DFT (PBEsol) predicts that Al<sub>3</sub>AsSb<sub>2</sub> in I-4m2, #119 has a lowest Γ-point phonon frequency excluding acoustic modes (imaginary reported as negative) of 58.75 cm^-1.